Simulation summary

[OFR2] Ta4Mn (space group I4/m): density of states within about 0.2 eV of the Fermi energy = 0.838 states/eV per atom
[r2SCAN] GaAl4P4Bi (space group R3m): density of states within about 0.2 eV of the Fermi energy = 0.078 states/eV per atom